Crystal	Case	Functional	Remark	Formation energy of the initial state from the neutral site and gas-phase NH₃ [eV]
a regular Si-Si bond near the interface of SiO2 on Si(001) (model 2)	1.9 Å into the Si from interface 1, total charge 0, reaction: Si-Si + NH3 → Si-NH2 + H-Si	r2SCAN+rVV10	one path at one site in one model; an end point may not be fully relaxed; the path dips below its start; not checked against measurements	-0.20